DFT results

AgCo$_2$Cu (space group P3m1) / DFT (PBEsol) (remark: doubtful) / spin polarisation in the vicinity of the Fermi level -46.72 %
InN$_4$Sc$_2$Y (space group P2/m), +1% [001] uniaxial strain / GW (G0W0@PBE) / theoretical E$_{gap}$ 1.49 eV
Al$_7$Cu$_4$Ru (space group Pmmm) / MACE-MPA-0 (machine-learned potential) / frequency of the lowest Γ-point optical mode (negative values denote imaginary frequencies) -80.23 cm-1
GePt$_4$Si$_3$ (space group Pm) / PET-OMat-S (machine-learned potential) / average volume per atom 15.7 Å³/atom